Computed values

ZrCo$_2$Al$_5$ [I4/mmm] by DFT-r2SCAN => magnetization 0.047 T, spin polarization at E$_F$ 18 %
Ca$_2$MgPt$_3$Si$_4$ [P$\bar{4}$m2] by DFT-r2SCAN => real part of the dielectric function at 633 nm -8.2, ε″(633 nm) 11
Fr$_3$RbTe$_2$ [P$\bar{4}$m2] by r2SCAN + spin-orbit coupling => spin-splitting energy ΔE (VB) 3 meV, linear spin-splitting coefficient for holes 0.06 eV Å, SOC-induced conduction-band spin splitting 0.00 meV
Mg$_3$Au$_2$Zn [P4/mmm] by DFT-r2SCAN => real part of the dielectric function at 633 nm -32, ε″(633 nm) 12